Calculated properties

DFT-r2SCAN gives PaMn2 [Fd-3m] a rigidity modulus of 79 GPa and a Young's modulus of elasticity of 181 GPa.
r2SCAN+rVV10 gives La2ThO4Te [P4/mmm] a rigidity modulus of 53 GPa and a Young's modulus of elasticity of 136 GPa.
DFT-PBEsol gives scandium monocarbide [Pmmn] a rigidity modulus of 101 GPa and a Young's modulus of elasticity of 249 GPa.
r2SCAN+U gives K2Cu3(SeO3)4 [P-1] a rigidity modulus of 28 GPa and a Young's modulus of elasticity of 71 GPa.
DFT-PBEsol predicts that Nb3Tc2Ru2Zn2 [I4/mmm] has a rigidity modulus of 99 GPa and a Young's modulus of elasticity of 259 GPa.
DFT-r2SCAN predicts that Tl2HgS2 [P-1] has a rigidity modulus of 5 GPa and a Young's modulus of elasticity of 13 GPa.
DFT-r2SCAN gives RbK3Mg2Sb2 [P4mm] a rigidity modulus of 8 GPa and a Young's modulus of elasticity of 19 GPa.
DFT-r2SCAN predicts that C54 titanium digermanide [Fddd] has a rigidity modulus of 92 GPa and a Young's modulus of elasticity of 220 GPa.
DFT-r2SCAN predicts that Sr2PbTiO6 [P21/c] has a rigidity modulus of 77 GPa and a Young's modulus of elasticity of 198 GPa.
DFT-r2SCAN gives Li4Ta3NbO12 [R3] a rigidity modulus of 86 GPa and a Young's modulus of elasticity of 211 GPa.
r2SCAN+U predicts that V2P2O7 [C2/c] has a rigidity modulus of 66 GPa and a Young's modulus of elasticity of 169 GPa.
DFT-r2SCAN predicts that Cr2N [P21/c] has a rigidity modulus of 125 GPa and a Young's modulus of elasticity of 287 GPa. Experiment gives Cr2N (hexagonal, P-31m) a Young's modulus of 313.8 GPa.
r2SCAN+rVV10 gives Y3N2 [R-3m] a rigidity modulus of 50 GPa and a Young's modulus of elasticity of 128 GPa.
r2SCAN+U+rVV10 gives V2B2N2(BF4)F3 [P-6c2] a rigidity modulus of 24 GPa and a Young's modulus of elasticity of 60 GPa.
DFT-r2SCAN predicts that Ag [Fm-3m] has a rigidity modulus of 29 GPa and a Young's modulus of elasticity of 80 GPa. Measurements on it find a shear modulus of 28 GPa (fcc) and a Young's modulus of 75.8 GPa (298 K).
DFT-r2SCAN predicts that CsRh2P2 [I4/mmm] has a rigidity modulus of 40 GPa and a Young's modulus of elasticity of 99 GPa.
DFT-r2SCAN gives ScI3 [R-3c] a rigidity modulus of 17 GPa and a Young's modulus of elasticity of 40 GPa.
DFT-r2SCAN gives ScZr2C3 [Immm] a rigidity modulus of 138 GPa and a Young's modulus of elasticity of 337 GPa.
DFT-r2SCAN predicts that Eu3Cu2In9 [Immm] has a rigidity modulus of 26 GPa and a Young's modulus of elasticity of 66 GPa.
DFT-PBEsol gives Ga4Si [I4/m] a rigidity modulus of 6 GPa and a Young's modulus of elasticity of 18 GPa.
DFT-r2SCAN gives Be4B6O12S [I-43m] a rigidity modulus of 143 GPa and a Young's modulus of elasticity of 348 GPa.
r2SCAN+U gives Cu2MgHfO4 [Pnnm] a rigidity modulus of 46 GPa and a Young's modulus of elasticity of 125 GPa.
r2SCAN+U predicts that TiNbO2 [R-3m] has a rigidity modulus of 120 GPa and a Young's modulus of elasticity of 308 GPa.
DFT-r2SCAN gives Ba2NbO4 [I4/mmm] a rigidity modulus of 55 GPa and a Young's modulus of elasticity of 143 GPa.
r2SCAN+U predicts that Cu3Ga2CrO6 [P63/mcm] has a rigidity modulus of 62 GPa and a Young's modulus of elasticity of 165 GPa.
DFT-r2SCAN predicts that FeCoBe [I4mm] has a rigidity modulus of 73 GPa and a Young's modulus of elasticity of 190 GPa.
DFT-PBEsol predicts that HfAlAs [P4/nmm] has a rigidity modulus of 40 GPa and a Young's modulus of elasticity of 104 GPa.
DFT-r2SCAN gives CsIr5S8 [C2/m] a rigidity modulus of 40 GPa and a Young's modulus of elasticity of 103 GPa.
DFT-PBEsol gives MoTe3O9 [P31c] a rigidity modulus of 36 GPa and a Young's modulus of elasticity of 85 GPa.
r2SCAN+rVV10 gives Hf3Se4 [P63/mmc] a rigidity modulus of 34 GPa and a Young's modulus of elasticity of 86 GPa.
DFT-r2SCAN gives TlLa2NbMo2O12 [P-1] a rigidity modulus of 22 GPa and a Young's modulus of elasticity of 59 GPa.
r2SCAN+rVV10 gives ScZrTi [P-6m2] a rigidity modulus of 54 GPa and a Young's modulus of elasticity of 130 GPa.